Simulation summary

Y₂Pt₆Al in No. 12, (001) facet, 12.0 Å film by r2SCAN meta-GGA → electronic density of states near the Fermi level (within about 0.2 eV) 0.434 states/eV per atom
Nb4VN5 in P-6m2 by PBEsol+DMFT → highest long-lived on-site d-electron moment in the paramagnetic (PM) phase 0.039 Bohr magnetons, max. d-shell μ_inst 1.687 Bohr magnetons
Nb₂Ti₃C₅ in No. 12, neutral hydrogen interstitial (Hᵢ), 30-atom cell, from the pure elements by SCAN+rVV10 (remark: doubtful: it includes the strain energy of another functional's geometry) → defect formation energy 1.25 eV
RhAl₈ in No. 139, (101) facet, 10.7 Å film by r2SCAN meta-GGA → mean nearest-neighbour distance 2.654 angstrom, z_max − z_min of the slab's atomic positions 9.350 angstrom, minimum interatomic distance 2.589 angstrom
CaYPd4Al2 in P-6m2 by HSE06 hybrid DFT → electronic density of states near the Fermi level (within about 0.2 eV) 0.442 states/eV per atom
Mg₃In in No. 194, neutral magnesium-on-indium antisite defect (Mg_In), 24-atom cell, In-rich by r2SCAN+D4 (remark: doubtful: it includes the strain energy of another functional's geometry) → defect formation energy 0.70 eV
Ti₆CuGa₂ in No. 189, neutral gallium vacancy (V_Ga), 27-atom cell by HSE06 hybrid DFT → electronic density of states near the Fermi level (within about 0.4 eV) 0.834 states/eV per atom
Hg3SeTe2 in I-4m2, (100) surface, 4.5 Å film by HSE03 → electron affinity χ 3.80 eV